HSEsol run on (001) Cs₂Po₅ surface in C2/m, no. 12, 15.9 Å film (remark: doubtful: it includes the strain energy of another functional's geometry) finished: surface energy = 0.17 J m-2
HSE run on KSrBr3 in Cmcm, (100) surface, 8.8 Å film finished: surface energy = 0.28 J m-2
BEEF-vdW run on (10-10) CaAs surface in P-62m, no. 189, 4.5 Å film (remark: doubtful: it includes the strain energy of another functional's geometry) finished: surface energy = 0.89 J m-2
MACE-MPA-0 (machine-learned potential) run on (11-20) MgPtO₃ surface in R3c, no. 161, 5.2 Å film finished: surface energy = 1.39 J m-2
HSE run on (010) Ag₃GaAl₂ surface in Pmmn, no. 59, 4.4 Å film (remark: doubtful: it includes the strain energy of another functional's geometry) finished: surface energy = 1.07 J m-2
GGA-PBEsol run on (100) BeHg₃Te₄ surface in I-42m, no. 121, 6.3 Å film finished: surface energy = 0.44 J m-2
HSEsol run on BaSr2Sc2O6 in I4/mmm, (101) surface, 8.0 Å film (remark: doubtful: it includes the strain energy of another functional's geometry) finished: surface energy = 0.75 J m-2
GGA-PBEsol run on (11-20) HfTiN surface in P3m1, no. 156, 9.3 Å film finished: surface energy = 2.42 J m-2
SevenNet-0 (machine-learned potential) run on (11-20) Ba₂Pd₆AlSb surface in R-3m, no. 166, 6.8 Å film (remark: doubtful: the cells may differ in a second way, such as a distortion that only some of them made, so their differences needn't come from the stated change) finished: surface energy = 0.67 J m-2
r²SCAN run on (100) Ta₅Au surface in Cmmm, no. 65, 3.4 Å film finished: surface energy = 2.67 J m-2
HSE run on (101) MnFe₂Co₃ surface in P4/mmm, no. 123, 10.7 Å film (remark: doubtful: it includes the strain energy of another functional's geometry) finished: surface energy = 2.18 J m-2
r²SCAN run on (101) NiGe₄ surface in P4/nbm, no. 125, 3.8 Å film (remark: doubtful) finished: surface energy = 0.62 J m-2
GGA-PBEsol run on (010) RuNi₅ surface in Pmmn, no. 59, 7.5 Å film finished: surface energy = 2.54 J m-2
HSE run on Sr2Au in Pnnm, (001) surface, 4.5 Å film (remark: doubtful: it includes the strain energy of another functional's geometry) finished: surface energy = 0.51 J m-2
r2SCAN+SOC run on (100) Pd₈Te surface in I4/mmm, no. 139, 8.3 Å film (remark: doubtful: it includes the strain energy of another functional's geometry) finished: surface energy = 1.57 J m-2
r²SCAN run on (11-20) Ga₄BP₄Sb surface in R3m, no. 160, 7.6 Å film finished: surface energy = 0.49 J m-2
PET-OMat-S (machine-learned potential) run on (110) CePdIn₄ surface in Cmcm, no. 63, 4.4 Å film finished: surface energy = 0.54 J m-2
r²SCAN run on (110) Nb₂VW surface in Fm-3m, no. 225, 9.0 Å film finished: surface energy = 2.55 J m-2
PET-MAD-S 1.6 (machine-learned potential) run on (100) Au₄GaSnSb₂ surface in I4/mmm, no. 139, 8.4 Å film finished: surface energy = 0.36 J m-2
r²SCAN run on (101) AuCu₄ surface in I4/mmm, no. 139, 10.7 Å film finished: surface energy = 1.43 J m-2; vs lab value: Cu0.8Au0.2 (alloy): mean surface energy 1.16 J/m² (1123 K)
GGA-PBEsol run on (110) FrInO₂ surface in I-42d, no. 122, 20.2 Å film finished: surface energy = 0.70 J m-2
GGA-PBEsol run on Nb8Ni in I4/mmm, (100) surface, 19.1 Å film finished: surface energy = 2.78 J m-2
GGA-PBEsol run on Au6In2Sn in C2/m, (100) surface, 4.3 Å film finished: surface energy = 0.78 J m-2
EAM (force field) run on Pt8Ag in P-31m, (10-10) surface, 8.3 Å film finished: surface energy = 2.48 J m-2
HSE run on (100) La₂Rh₂Pd surface in P4/mbm, no. 127, 7.4 Å film (remark: doubtful: it includes the strain energy of another functional's geometry) finished: surface energy = 1.13 J m-2
BEEF-vdW run on Nb6Mo5Cu in Immm, (001) surface, 20.2 Å film (remark: doubtful: it includes the strain energy of another functional's geometry) finished: surface energy = 2.74 J m-2
HSE run on (110) MoIr₅ surface in C2/m, no. 12, 10.4 Å film (remark: doubtful: it includes the strain energy of another functional's geometry) finished: surface energy = 3.55 J m-2
rMS-RPBEl run on (10-10) WRh₅ surface in P-62m, no. 189, 16.3 Å film (remark: doubtful: it includes the strain energy of another functional's geometry) finished: surface energy = 2.79 J m-2
HSE run on (100) RuNbO₄ surface in P-42₁m, no. 113, 9.6 Å film finished: surface energy = 1.08 J m-2
PBEsol+D3(BJ) run on (11-20) ordered Cd₀.₂Hg₀.₆Zn₀.₂Te surface in R3m, no. 160, 9.1 Å film (remark: doubtful: it includes the strain energy of another functional's geometry) finished: surface energy = 0.41 J m-2
HSE run on (100) ordered Cd₀.₄Hg₀.₄Zn₀.₂Se surface in I-4m2, no. 119, 4.2 Å film finished: surface energy = 0.19 J m-2
r²SCAN run on (110) TiNb₂Sn surface in F-43m, no. 216, 4.6 Å film finished: surface energy = 1.71 J m-2